Sr8As5Br (I-4) was studied in r2SCAN+rVV10, where its ΔHf equals -1.52 eV atom⁻¹.

divanadium nitride (Pbcn) was studied in r2SCAN, where its real part of the relative permittivity at 633 nm equals 1.7 and its Im(ε) at 633 nm equals 29.

ordered Ta0.25Nb0.75Se2 (Pm) was studied in r2SCAN+rVV10, where its ΔHf equals -0.99 eV atom⁻¹.

K2BaCd2Te4 (C2/m) was studied in HSE06, where its calculated smallest direct band-gap energy Eg,dir equals 2.06 eV, its calculated band gap including spin-orbit coupling equals 1.82 eV and its calculated direct gap Eg,dir with spin-orbit coupling included equals 1.86 eV.

Within r2SCAN, LaNiCuSi2 (I-4m2) is found to have an average interband ε₂ between 800 and 2500 nm of 19.

RhTe6Cl3 (R-3c) was studied in HSE06, where its calculated smallest direct band-gap energy Eg,dir equals 1.82 eV, its calculated band gap including spin-orbit coupling equals 1.31 eV and its calculated direct gap Eg,dir with spin-orbit coupling included equals 1.36 eV.

C16H18OS (P-1) was studied in r2SCAN+rVV10, where its S quadrupolar coupling magnitude equals 31.3 MHz and its highest NQR transition frequency for S equals 16.0 MHz.

K3AgNp2S6 (C2/m) was studied in r2SCAN+rVV10, where its minimum Np–S interatomic distance equals 2.71 Å, its minimum Ag–S interatomic distance equals 2.84 Å and its minimum K–S interatomic distance equals 3.08 Å.

Within r2SCAN+rVV10, Nb2PTe2 (R-3m) is found to have an occupation n_5p per Te atom of 4.2 and an occupied Te 5p band centre relative to EF of -3.12 eV.

La2Pd5Pt5 (Pmmm) was studied in r2SCAN, where its La 5d partial density of states at the Fermi level per eV per La atom equals 0.19, its La 4f partial density of states at the Fermi level per eV per La atom equals 0.037, its Pd 4d partial density of states at the Fermi level per eV per Pd atom equals 0.66 and its Pt 5d partial density of states at the Fermi level per eV per Pt atom equals 0.82.

Within r2SCAN, Ba3Rh7P2 (R-3m) is found to have a volume-normalized absorption cross section of a small nanosphere in water (400–700 nm) of 17 μm²/μm³ and a volume-normalized absorption cross section of a small nanosphere in water (700–1350 nm) of 6.1 μm²/μm³.

Within r2SCAN, Nb4Au2CN (P-3m1) is found to have a mean Bader basin volume V_Bader of Nb of 13.0 Å^3, a mean Bader basin volume V_Bader of Au of 22.8 Å^3, a mean Bader basin volume V_Bader of C of 11.3 Å^3 and a mean Bader basin volume V_Bader of N of 10.0 Å^3.

Within r2SCAN, Ca3Mg7Au4 (C2/m) is found to have a ΔHf of -0.54 eV atom⁻¹.

UZr2F11 (Ibam) was studied in HSE06, where its calculated smallest direct band-gap energy Eg,dir equals 2.04 eV.

Within r2SCAN+rVV10, C13H9CdN5S5 (P-1) is found to have an incompressibility of 11 GPa.

FePS (P2/m) was studied in HSE06, where its calculated single-spin-channel band gap equals 0.94 eV.

Within r2SCAN, Sr6Pd2O (P21/c) is found to have a cell volume per atom of 32.1 Å³/atom.

Within r2SCAN, Sr2Cu6Zn3 (R-3c) is found to have a density of states at the Fermi energy of 0.43 per eV per atom.

Within r2SCAN+rVV10, C22H28Cl6O9 (R3m) is found to have an electron effective mass in the ab plane of 23 mₑ.

Within r2SCAN, Li2CeSbS4 (Imma) is found to have a ΔHf of -1.38 eV atom⁻¹.

Within r2SCAN, Sc3Fe2Ge4 (P-1) (remark: metallic, and in good metals electrons carry most of the heat) is found to have a Pugh ratio (K/G) of 1.70, a vl of 5.53 km s⁻¹, a sound velocity vT (shear mode) of 3.18 km s⁻¹, an average sound velocity of 3.53 km s⁻¹, a Debye temperature of 407 K and a minimum phonon thermal conductivity of 0.99 W/(m·K).

GaAl3Sb4 (P-43m) was studied in r2SCAN+rVV10, where its splitting of the top two valence bands equals 0.00 eV.

Within r2SCAN+rVV10, Fe2VSe3 (P21/m) is found to have an electron band mass of 8.50 mₑ.

Within r2SCAN+U, MgCrF4 (C2/c) is found to have a ΔHf of -3.24 eV atom⁻¹.